Simulation summary

Crystal, Case, Functional, Remark, Result
amorphous HfF4, "ligand transfer F* + Hacac → acac* + HF, which hands acac to a top Hf atom (originally bonded to 6 F), 1.39 nm² cell", r2SCAN+rVV10, one site of one small amorphous model, "interatomic O-Hf distance in the activated complex (bond made by the reaction) 2.07 angstrom; interatomic H-F distance in the activated complex (bond made by the reaction) 1.22 angstrom; hydrogen-oxygen distance in the transition-state geometry, for the bond that breaks 1.13 angstrom; fluorine-hafnium distance in the transition-state geometry, for the bond that breaks 2.13 angstrom; lower-bound estimate of the imaginary harmonic frequency at the transition state 437 1/cm"
Mg-Zr co-doped wurtzite GaN with 25% Mg and 25% Zr on the cation sites, "no applied stress, one quasirandom Ga₂₄Mg₁₂Zr₁₂N₄₈ supercell, single-domain homogeneous reversal by way of the h-BN-type structure", r²SCAN, the same calculation in r2SCAN+rVV10 missed its lab check; real films switch at far lower fields, "forward intrinsic coercive field (maximum-slope estimate from the switching path) 12.7 MV/cm; Ec,int from the path's maximum slope, backward direction 13.6 MV/cm"